First-principles data

crystal & symmetry & method & result \\
\hline
CoRhTeO6 & P-31c & r²SCAN+U & V$_{zz}$ at the Co nucleus 8.78 ×10²¹ V/m²; EFG asymmetry parameter η at the Co site 0.00; Co quadrupolar coupling magnitude 89.2 MHz; position of the highest-frequency peak in the cobalt NQR spectrum 19.1 MHz; V$_{zz}$ at the Rh nucleus 6.22 ×10²¹ V/m²; EFG asymmetry parameter η at the Rh site 0.01 \\
Ho$_{2}$PmLi$_{3}$Te$_{6}$ & #12 & r²SCAN+rVV10 shifted to the HSE06 gap & refractive index n for 589 nm light polarised normal to (001) 3.01; n$_{b}$(589 nm) 3.27; real part of the refractive index for E ∥ a at 589 nm 3.27 \\
Pt$_{4}$Sr$_{2}$Si$_{3}$Sb & #115 & r²SCAN & bulk modulus 120 GPa \\
RhMn$_{3}$La$_{2}$P$_{4}$ & #115 & r²SCAN & V$_{zz}$ at the La nucleus -0.97 ×10²¹ V/m²; EFG asymmetry parameter η at the La site 0.98; La quadrupolar coupling magnitude 4.82 MHz; position of the highest-frequency peak in the lanthanum NQR spectrum 0.927 MHz; V$_{zz}$ at the Rh nucleus 5.80 ×10²¹ V/m²; EFG asymmetry parameter η at the Rh site 0.00 \\